Computed values

Compound & Symmetry & Theory & Calculated band-gap energy [eV] \\
\hline
ZnIn2At4 & No. 4 & r²SCAN+rVV10 & 1.83 \\